First-principles data

| Formula | Symmetry | System | Method | Remark | Result |
|---|---|---|---|---|---|
| BaZrN2 (barium zirconium nitride) | P4/nmm | pressurized to 16 GPa | BLYP | - | volume per atom 16.8 Å³ per atom |
| SrCaSb4 | P-1 | +1% biaxial strain in the (001) plane | HISS | - | ΔE vs. the undeformed cell 1.592 meV atom⁻¹; mean in-plane normal stress in the tension-positive convention 0.803 GPa |
| Ir-Zn-Zr-Al compound Ir6Zn3ZrAl2 | Immm | -1.5% equibiaxial strain in (100) | PBEsol | - | frequency of the lowest Γ-point optical mode (negative values denote imaginary frequencies) 79.00 1/cm |
| ordered Mg0.2Cd0.8Te | R3m | +2.25% strain applied along the [1-100] axis | LDA | - | ΔE vs. the undeformed cell 2.278 meV atom⁻¹; uniaxial stress (tension positive) 0.952 GPa |
| Cu4SSeTe2 | P3m1 | +3% biaxial strain in the (10-10) plane, other dimensions held | PBEsol | without LO-TO splitting | highest phonon wavenumber at q = 0 (without LO–TO splitting) 256 1/cm |
| ZrVCoSi2 | I-4m2 | - | PBEsol | - | calculated E_gap 0.00 eV |
| YTiAl4 | F-43m | - | PBEsol | - | frequency of the lowest Γ-point optical mode (negative values denote imaginary frequencies) 153.7 1/cm; electron-phonon coupling strength λ 0.112; mean free path le of conduction electrons at 300 K 13.79 nm |
| Cu-Rh compound CuRh2 | I4/mmm | - | PET-OMat-S (machine-learned potential) | - | volume per atom 13.5 Å³ per atom |
| Mn-Co-Ga compound MnCoGa | I4mm | - | PBEsol+DMFT | - | largest persistent d-electron local moment in the paramagnet 3.039 μB; max. instantaneous d moment 3.308 μB |
| Sc-Cu compound ScCu2 | P6/mmm | constrained to the ScZn2 lattice | r²SCAN | - | mean density of states in a window of roughly ±0.2 eV centred on EF 0.702 states/eV per atom; average Fermi velocity 4.685 10⁵ m/s; Drude ħω_p (rms average over x, y and z) 5.414 eV; ab-plane unscreened plasma frequency 5.925 eV; c-axis Drude plasma frequency 4.212 eV; direction-averaged ρλ 9.716 10⁻¹⁶ Ω m² |
| ordered PbS0.5Se0.5 | C2/m | - | LDA | - | enthalpy of formation -0.56 eV atom⁻¹ |
| Ca-Cu-Bi compound CaCu4Bi2 | R-3m | - | LDA | - | volume per atom 18.5 Å³ per atom |